DFT results

r2SCAN gives the hydrogen interstitial (H(i)) in Ta [P42/mnm, #136] (another low-energy configuration, H with 4 neighboring Ta, 1.87 Å from the closest Ta site of the perfect crystal) (remark: not checked against measurements) a ZPE-uncorrected site energy measured from the r2SCAN-preferred hydrogen site (4-fold coordinated by tantalum) of 0.13 eV.
ωB97X-D3(BJ) predicts that the pre-reaction complex of the gas-phase protolysis Ga(C2H5)2Cl + HCl → Ga(C2H5)Cl2 + C2H6 (singlet state) has a H-C bond distance (bond that forms during the reaction) of 3.80 Å and a H–C Mayer BO (bond made in the reaction) of 0.00.
LAK on r²SCAN+rVV10 geometries predicts that Br-substituted 2H-MoTe2 (P63/mmc, 1.56% of Te replaced, N_Br = 4.1×10²⁰ cm⁻³) (bulk layered crystal, periodic neutral dopants, undoped r2SCAN+rVV10 lattice, site symmetry 3m, no SOC) (remark: the same calculation in HSE06 missed its lab check; another form is close in energy, and other methods may prefer it; the sampled k-points may miss some valleys) has a Drude effective mass of the pure host with as many conduction electrons on a homogeneous positive background of 0.578 mₑ and an unscreened ω_p of the jellium-compensated pristine host at equal electron concentration of 0.983 eV.
HSE06 ΔSCF on r²SCAN+rVV10 geometries predicts that an O atom (bonded to C, and to Zr of the surface; O-C 1.29 Å, O-surface Zr 2.16 Å) of intact adsorbed CoCp(CO)2 on bare monoclinic-phase ZrO2 (-111) substrate (areal coverage of 0.75 per square nanometer) (remark: its lab check passed, but had no case like this; less sure, as electrons probably drifted into a level that the hole pulls down) has an O 1s core-level binding energy (CLBE, from the surface's pre-adsorption vacuum level, aligned to one measured peak) of 536.04 eV and a XPS chemical shift of O 1s from the substrate component of 0.86 eV.
r2SCAN predicts that Sr on Al's site in wurtzite AlN [P63mc] (net spin 3 μB at charge +2 and 2 μB at charge +1, in a metastable form at charge +1) (remark: the spin is unsure; one charge would lose its carrier to a band; such barriers missed their lab check, and real ones can be far lower) has a hole capture barrier E_b (classical, CCD, initial charge state q = +1) of 0.23 eV and a Marcus barrier for hole capture in charge state +1 of 0.22 eV.
r²SCAN+rVV10 on r²SCAN geometries gives one excess Zr atom in hydrogenated a-SiN at 20 at.% H (total cell charge 0, mean over cells of the lowest-energy site) (remark: not checked against measurements; the glass is a bond-switching model; the guest binds to a flaw of the glass in some cells) an insertion energy relative to bulk Zr of -1.12 eV and a solution energy with a gas-phase Zr atom as reference of -7.08 eV.
PBEsol on HSE06 geometries predicts that the aluminum-germanium pair (Al(Si)–Ge(Si)) in 4H-SiC (4H polytype, charge 0, spin 1/2, on the hexagonal site of Si and the hexagonal site of Si, about C1 symmetry, nucleus: C with 2 Si at 1.84 to 1.85 Å, 1 Ge at 1.95 Å and 1 Al at 1.99 Å, 3.17 Å from the atom with the most spin) (remark: probably depends on the cell's size) has an isotropic HFCC for ¹³C of 7.32 MHz, a b(¹³C) (where A∥ = a + 2b) of 9.63 MHz and a net spin within the atom's Voronoi cell of 0.096 electrons.
HSE06 on r²SCAN geometries gives an O atom (bonded to 2 Ga and 2 Zn; 3.03 Å from the defect) at an O vacancy holding two H (charge 0; as two H on metals; the missing O was bonded to 2 In and 2 Ga; nearest metals Ga at 2.2 Å, In at 2.3 Å, In at 2.4 Å, Ga at 2.5 Å and In at 3.4 Å) in amorphous InGaZnO_x (In/Ga/Zn molar ratio 2/3/1) (remark: such values missed their lab check; a learned potential made the glass) a ¹⁷O C_Q of 3.67 MHz.
r²SCAN+rVV10//rev-vdW-DF2 predicts that SiH3SiH2SiH2 on Cl-precovered (7.2 Cl/nm²) Ru/Si-terminated CsCl-type RuSi(110) (periodic surface cell of 0.97 square nanometres) (remark: the same calculation in rev-vdW-DF2 missed its lab check on clean surfaces; the surface itself rearranges; the layer rearranges into a higher form than its reference, and a lower one may exist; an adsorbate has partly split) has a weakening of adsorption relative to the clean surface (positive if weaker) of 2.58 eV.
rev-vdW-DF2//r²SCAN+rVV10 gives the reaction (O)2Zr(NMe2)2* + H2O → (O)2Zr(NMe2)(OH)* + HNMe2 (co-reactant's ligand exchange; following O-H* + Zr(NMe2)4 → O-Zr(NMe2)3* + HNMe2 and then O-H* + O-Zr(NMe2)3* → (O)2Zr(NMe2)2* + HNMe2; the grafted Zr is bonded to two O and one OH of the surface) on amorphous SiO2 surface with 4.1 OH groups per square nanometer (computational cell spanning 1.45 nm^2) (remark: not checked against measurements; one patch of a glass that a learned potential made) an overall reaction energy ΔE (isolated reactants → isolated products) of -0.49 eV, a ΔE_rxn (separated reactants → separated products, best site found) of -0.59 eV, a pre-desorption reaction energy E_rxn (vs. separated reactants) of -1.57 eV and a volatile by-product desorption energy of 1.07 eV.
r²SCAN+rVV10//rev-vdW-DF2 gives the RuAl(100) surface reaction Al(CH3)2Cl* → Al(CH3)2* + Cl* (Al-terminated slab, 14.9 at./nm² of preadsorbed Al) (periodic surface cell of 1.07 square nanometres) (remark: the same calculation in rev-vdW-DF2 missed its lab check on clean surfaces' barriers; the layer is metastable) an activation barrier relative to the adsorbed reactant of 0.39 eV, an apparent activation barrier, referenced to the gas-phase reactant of -1.01 eV and a coverage-induced shift of the transition-state energy from its clean-surface value, both relative to the gas phase of 0.26 eV.
PBEsol gives the band of the antisymmetric N-H stretch of weakly hydrogen-bonded NH2 bonded to Si (one mode per cell) at the reacting site after the step N-H* + Hf(NMe2)4 → N-Hf(NMe2)3* + HNMe2 on β-Si3N4(10-10) with 4.5 NH2 and 4.5 NH per nm² (1.3 nm² cell) (remark: such values missed their lab check in r2SCAN+rVV10; the product may have lower forms) a harmonic vibrational frequency of 3408 1/cm.
r2SCAN gives wurtzite ZnO with Co on 16.7% of the cation sites (stress-free, one quasi-random Zn40Co8O48 cell, uniform polarization reversal through the layered hexagonal structure) (remark: not checked against measurements; a structure has almost no gap, so the k-mesh may be too coarse; an electronic state is unsure) a ferroelectric switching barrier of 122.6 meV per formula unit and an E_reversed − E_initial (dopants fixed in place) of -0.1 meV per formula unit.
RPBE//rev-vdW-DF2 gives the surface reaction SiHN(CH3)2_ads → SiN(CH3)2_ads + H_ads on CoSi2(110), Co/Si termination (remark: not checked against measurements) a ΔE_r (each adsorbed species calculated separately) of -0.34 eV.
r2SCAN predicts that a Zn atom (bonded to 4 O and 1 H; to 4 O without the defect; 1.96 Å from the defect) at interstitial H (charge -1; as H on metal; nearest metals Zn at 1.6 Å, Zn at 2.0 Å, Zn at 2.7 Å, Zn at 2.9 Å and Zn at 3.0 Å) in amorphous Ga-Zn oxide (Ga:Zn = 1:2) (remark: not checked against measurements; a learned potential made the glass; usually not the lowest form at this charge; includes a lasting rearrangement of the glass; without the cell's charged background, about 0.2 eV higher per unit of positive charge; with the core hole its sign may differ) has a Zn 1s binding energy shift without final-state effects, relative to the Zn average in the defect-free film of 0.40 eV and an initial-state Zn 1s core-level binding energy shift relative to the same atom in the defect-free structure of 0.11 eV.
DD-PBE0 on HSE06 geometries predicts that the zirconium-vacancy pair (Zr(Hf)–V(O)) in polar orthorhombic HfO2 [Pca21, #29] (charge +1, spin 1/2, on the O site with 3 Hf at a mean 2.10 Å, about C1 symmetry, nucleus: O with 4 Hf at 2.09 to 2.34 Å, 4.46 Å from the atom with the most spin) (remark: the electron may be partly the host's own; the sign means little, as η is near 1) has an electric quadrupole interaction constant eQV_zz/h of O-17 of 0.96 MHz.
r²SCAN+rVV10 gives the band of the C-O stretch of CO bonded to Mo (the 3rd highest in wavenumber of 3 such; one mode per cell) at the reacting site after the step Mo(CO)6 → Mo(CO)5* + CO* on bare W(110) surface (slab model with a cell area of 1.1 nm²) (remark: the product may have lower forms) a ⟨d⟩ of the stretching bonds of 1.149 Å and a Cartesian IFC between the bonded atoms in the bond direction of 99.1 eV/Å².
RPBE//rev-vdW-DF2 gives the decomposition of surface-bound CH3CH(CH3)OH to surface-bound CH3CH(CH2)OH and H on Ru(0001) with 4.9 coadsorbed C2H5 per nm² (periodic surface cell of 1.02 square nanometres) (remark: the layer has a lower arrangement that the search missed; the search may have missed a lower arrangement of the layer; any barrier to entering the layer is left out) an apparent activation barrier, referenced to the gas-phase reactant of 1.99 eV.
r2SCAN gives an O atom (bonded to 4 In; 3.50 Å from the defect) (the lower in coupling of 2 such) at an O vacancy (charge +2; the missing O was bonded to 3 In; nearest metals In at 2.2 Å, In at 2.3 Å, In at 2.4 Å, In at 3.1 Å and In at 3.2 Å) in amorphous In2O3 (remark: such values missed their lab check; a learned potential made the glass) a ¹⁷O C_Q of -2.87 MHz and an EFG asymmetry parameter η of 0.32.
HSE06 predicts that a rhenium-for-aluminum substitution (Re(Al)) in Al7GaN8 [Cm, #8] (ordered alloy, 4b site with 4 N nearest neighbors at an average distance of 1.89 Å, chemical potentials set to those of the pure elements) (remark: a hybrid suits this metal reservoir poorly; not checked against measurements) has a formation energy with the Fermi level at midgap of 6.46 eV, an energetically most favorable charge state, Fermi level halfway between VBM and CBM of 1 e, a defect formation energy at the valence band maximum (q = +4) of 0.92 eV, a defect formation energy at the valence band maximum (q = +3) of 0.96 eV, a defect formation energy at the valence band maximum (q = +2) of 1.57 eV and a defect formation energy at the valence band maximum (q = +1) of 3.84 eV.
r2SCAN gives α-Ga2O3 (R-3c) with Si on 6.25% of the Ga sites (2.6×10²¹ cm⁻³) (periodic array of neutral dopants, at the undoped r2SCAN lattice, no spin-orbit coupling) (remark: not checked against measurements) a root-mean-square matrix element for electron scattering by dopants, multiplied by the cell volume, at wavevector transfer 0.86 Å⁻¹ and 1.91 eV from the band edge of 24 eV Å³.
PBE0-D3(BJ) on r²SCAN+rVV10 geometries gives the reaction Ta-N + HCl → Ta-Cl + H-N of one molecule with one Ta-N bond in a-Ta3N5 (attack on the Ta of an TaN5 unit at one 1.92 Å bond chosen for a low saddle point, leaving N shared by 3 Ta at 104° and 141° to that bond) (remark: the same calculation in r2SCAN+rVV10 missed its lab check on reaction energies; a learned potential made the glass; other bonds change too; the search is unsure in glasses with a metal; the molecule falls apart with no barrier; the attacked bond doesn't fully break) a reaction energy relative to the gas-phase molecule and the pristine glass (negative = exothermic) of -0.11 eV.
B3LYP-D4/C-PCM gives the intermediate in the aqueous oxidation of the Si-H bond of SiH-H on an edge of a ten-atom cage cut from silicon and capped with H, as on a (100) face (a cluster model of silicon) by H2O2 with F⁻ (3 further explicit waters, etchant at 1 mol/L, its parts already together, multistep oxidation; at this point: adduct) a Si–H distance to the leaving group of 1.498 Å, a Si-O bond length (entering group) of 1.925 Å and a bond angle between the newly attached and departing groups of 81 °.
rev-vdW-DF2 gives the band of the Si-Ge stretch of GeH3 bonded to Si (mixed with the motion of the slab's own bonds; one mode per cell) at the reacting site after the step GeH4(g) → GeH3* + H* (at the two atoms of one dimer (bare Si and bare Sn)) on clean Si(001)-2×1 (2.4 nm² cell) (remark: the product may have lower forms; less sure, as it couples to atoms that were held) a harmonic vibrational frequency of 390 1/cm.